First-principles data

| formula | case | method | remark | ground-state q_Bader(Ru) [e] | net Bader charge of the core-ionized ruthenium atom, core-hole charge included [e] |
|---|---|---|---|---|---|
| clean (0001) surface of ruthenium | surface Ru atom (bonded to H and 9 Ru, and to S of the adsorbate; 0.1 Å above the adsorbate-free surface's top heavy atom; one of 2 alike) beside reacted H2S (split into S (on Ru) and 2 × H (on Ru)), surface coverage 0.99 nm⁻² | r2SCAN on r2SCAN+rVV10 geometries | other products may be lower | 0.14 | -0.18 |
| bare RuAl(110) surface | surface Ru atom (bonded to 6 Al and 4 Ru, and to 2 C and Ru of the adsorbate; 0.3 Å above the adsorbate-free surface's top heavy atom) beside reacted RuCp2 (split into C10H9Ru (on Al and Ru) and H (on Ru)), surface coverage 1.00 nm⁻² | r2SCAN on r2SCAN+rVV10 geometries | other products may be lower | -1.27 | -1.20 |